Relaxed structures from a DFT study of these cases:
- an O vacancy near the interface of amorphous Al2O3 on amorphous InGaZnO4
- an O vacancy with added H near the interface of amorphous Al2O3 on amorphous InGaZnO4

They can include metastable forms and reference structures, such as a clean host or a free molecule. Learned potentials proposed many of the starting structures, and made any amorphous part.

A periodic cell (Al52Ga20In20O157Zn20), relaxed in r2SCAN:
269
Lattice="11 0 0 0 11 0 0 0 25.6374" pbc="T T T"
O 7.57 9.471 0.22
O 0.282 9.906 0.225
Ga 8.295 3.751 0.303
In 2.559 3.944 0.486
O 5.699 7.172 0.646
Zn 6.942 0.247 0.673
Zn 3.549 0.541 0.683
In 9.412 9.082 1.045
Ga 5.684 5.289 1.075
O 8.953 5.33 1.087
In 3.572 7.505 1.077
O 1.384 7.709 1.128
O 5.837 3.224 1.171
In 10.939 6.134 1.166
O 3.828 5.379 1.306
O 3.071 2.204 1.639
O 9.08 2.664 1.6
Zn 10.984 2.885 1.627
O 3.343 9.802 1.582
O 0.399 0.961 1.726
Zn 1.465 9.637 1.832
O 0.922 4.465 2.176
O 5.818 0.281 2.34
O 9.639 7.536 2.531
O 8.794 10.592 2.454
Ga 5.802 2.112 2.571
O 6.386 5.548 2.862
Zn 8.438 5.807 2.951
Ga 10.367 0.295 3.081
O 4.293 7.691 3.084
Ga 2.837 2.024 3.436
Zn 8.857 2.874 3.505
O 0.4 9.722 3.488
In 4.271 9.873 3.478
O 1.052 6.714 3.7
O 7.168 2.078 3.812
O 4.593 2.674 3.887
Zn 4.986 4.686 3.977
Ga 1.333 4.87 3.968
Ga 10.732 7.976 3.967
O 2.896 0.351 4.133
In 7.375 10.914 4.122
O 9.347 4.552 4.253
Zn 2.871 7.116 4.275
In 6.026 7.315 4.292
O 1.627 3.005 4.367
O 6.025 9.38 4.449
O 10.108 1.464 4.476
O 3.202 5.184 4.559
O 7.92 6.891 5.004
Zn 1.6 10.188 5.033
O 2.956 8.832 5.125
Ga 5.698 2.415 5.508
O 6.168 4.22 5.528
O 8.762 10.062 5.475
Zn 0.115 2.965 5.668
O 10.647 8.124 5.766
O 6.568 0.881 5.929
O 0.844 4.916 5.893
In 8.274 4.983 5.964
O 5.047 6.826 6.123
In 2.782 4.052 6.383
In 9.762 0.552 6.475
O 4.123 2.327 6.587
In 8.659 8.237 6.592
Zn 0.282 6.541 6.738
O 0.823 10.754 6.724
In 3.871 8.299 6.937
O 9.699 2.637 7.009
Zn 2.712 0.94 7.114
O 1.475 2.537 7.186
O 4.123 10.406 7.306
Zn 5.641 5.399 7.374
O 9.399 6.301 7.388
O 1.734 7.691 7.612
In 6.34 10.823 7.664
O 7.414 4.439 7.795
O 7.028 8.813 7.797
Ga 0.807 9.305 7.899
O 3.99 4.515 8.023
O 8.426 0.416 8.132
In 8.075 2.556 8.501
O 6.065 1.883 8.633
Ga 4.4 2.723 8.551
O 10.108 9.047 8.616
In 0.244 3.054 8.823
Zn 8.524 5.52 9.027
O 4.183 8.335 9.047
O 3.312 1.182 9.128
Ga 3.86 10.232 9.213
O 5.924 6.121 9.263
O 1.942 9.776 9.352
O 10.943 1.115 9.541
O 9.421 3.804 9.635
Zn 2.256 7.611 9.579
In 6.297 8.155 9.661
O 5.682 10.401 9.799
O 1.715 3.9 10.005
In 9.351 10.917 9.973
Zn 1.635 0.52 10.148
Ga 9.992 7.899 10.132
O 8.322 7.071 10.224
Ga 4.705 5.29 10.347
O 4.554 3.425 10.373
O 0.498 6.928 10.38
Zn 6.099 1.269 10.546
O 8.055 1.492 10.578
O 3.211 6.419 10.762
Ga 2.901 3.004 11.19
O 9.791 9.374 11.294
In 1.252 5.345 11.597
O 2.183 1.41 11.723
In 9.169 2.837 11.712
O 3.381 9.369 11.837
O 5.899 8.504 11.938
O 5.455 5.939 12.011
Zn 7.54 6.28 11.972
Ga 4.236 7.522 11.972
O 5.22 1.243 12.233
O 10.944 3.708 12.178
O 8.137 4.537 12.402
Zn 4.996 10.346 12.391
O 2.874 4.245 12.521
O 10.14 1.114 12.783
Ga 0.962 1.286 13.083
Ga 9.815 8.926 13.09
O 8.309 7.762 13.184
Ga 2.289 9.111 13.331
Zn 4.369 4.925 13.446
O 0.558 8.251 13.433
O 3.283 7.342 13.507
Ga 5.94 2.061 13.679
O 0.638 5.581 13.675
Ga 6.702 8.453 13.748
O 7.798 2.202 13.77
Al 0.013 3.984 13.933
O 1.521 10.751 13.923
O 5.888 3.862 14.027
O 6.265 10.214 14.04
Al 7.768 4.082 14.07
O 1.012 2.598 14.344
O 9.506 9.929 14.576
Al 0.662 6.96 14.678
In 9.309 1.057 14.786
O 9.476 3.844 14.846
O 7.491 5.608 15.027
O 3.122 9.234 15.097
O 5.75 7.651 15.199
Al 3.691 7.516 15.322
O 5.328 1.469 15.363
O 4.179 5.707 15.366
O 10.212 7.213 15.63
Al 6.188 10.949 15.646
Al 1.958 10.436 15.663
O 3.098 3.409 15.843
O 2.012 6.774 15.753
Al 5.881 5.655 15.864
Al 9.845 8.965 16.038
Al 1.414 2.537 16.104
Al 2.511 5.061 16.113
Al 8.632 6.482 16.104
O 7.831 0.294 16.213
O 2.252 1.005 16.3
O 0.723 4.269 16.35
O 10.536 1.87 16.435
Al 4.625 2.771 16.424
O 8.207 8.267 16.356
O 0.474 9.657 16.382
Al 9.813 3.56 16.679
O 5.79 4.091 16.81
O 5.526 9.788 16.78
Al 6.52 8.266 16.892
O 8.916 5.116 17.232
O 8.083 2.778 17.256
O 6.666 6.463 17.343
O 3.993 7.688 17.294
O 2.733 10.166 17.69
Al 7.915 1.122 17.775
O 4.311 1.92 17.927
Al 7.248 4.224 17.865
O 2.621 5.224 17.881
Al 4.206 9.332 17.851
Al 2.647 1.045 18.145
O 1.554 2.537 18.095
Al 0.99 9.574 18.094
Al 2.778 6.893 18.338
O 10.322 3.48 18.512
Al 1.154 4.315 18.483
O 1.404 7.947 18.577
O 10.194 9.069 18.582
O 6.498 0.531 18.658
Al 10.902 1.776 18.686
O 6.767 8.556 18.69
O 9.34 0.785 18.756
O 0.132 5.76 18.829
O 0.871 0.184 18.856
Al 7.198 6.855 19.094
Al 9.515 5.036 19.159
O 8.921 6.787 19.326
Al 10.709 7.428 19.264
Al 5.12 1.501 19.474
O 4.564 9.341 19.637
Al 9.484 10.282 19.67
Al 6.391 9.984 19.796
O 3.351 0.871 19.89
O 3.49 6.748 19.958
O 1.838 4.261 20.294
O 5.995 6.371 20.309
O 0.433 1.892 20.48
O 5.99 2.789 20.463
O 7.997 10.179 20.531
Al 0.969 0.181 20.741
Al 6.077 4.61 20.783
Al 4.86 7.754 20.752
O 5.574 0.342 20.89
O 9.746 4.702 20.91
O 2.066 9.745 20.855
Al 2.923 5.466 21.019
O 0.1 7.457 20.993
Al 3.757 10.454 20.957
O 10.442 10.347 21.103
Al 1.295 3.023 21.439
O 6.218 8.752 21.463
O 4.352 4.565 21.613
Al 6.595 1.645 21.83
Al 0.051 5.768 21.799
Al 1.661 8.161 21.771
O 3.625 8.258 22.009
O 1.829 6.277 22.143
O 8.26 2.329 22.25
Al 7.59 9.608 22.151
O 7.162 4.841 22.278
Al 8.849 4.184 22.359
O 2.676 2.459 22.482
O 1 0.437 22.557
O 0.433 3.988 22.617
O 3.866 10.937 22.765
Al 4.127 3.367 22.91
Al 10.605 10.224 22.888
O 6.977 0.092 23.021
O 9.055 9.068 23.008
O 5.601 2.402 23.124
O 9.771 5.929 23.071
Al 2.466 0.861 23.309
O 0.758 8.828 23.274
O 5.022 6.424 23.576
Al 4.144 7.896 23.633
Al 6.576 5.746 23.698
Al 9.275 7.447 23.762
Al 5.341 10.819 23.753
Al 8.706 1.724 23.874
O 9.992 0.526 24.194
O 9.307 3.541 24.192
O 7.575 7.15 24.192
Al 0.091 3.94 24.314
O 5.357 9.111 24.254
O 4.045 3.474 24.677
O 2.828 8.029 24.763
O 2.152 0.546 24.973
Al 5.708 2.649 25.015
Al 1.044 8.376 25.01
O 6.684 4.593 25.084
O 5.194 0.811 25.232
O 7.499 1.952 25.178
O 0.982 5.152 25.206
O 10.261 7.651 25.23
Al 6.559 8.211 25.202
O 0.579 2.58 25.329
Al 0.441 0.743 25.495
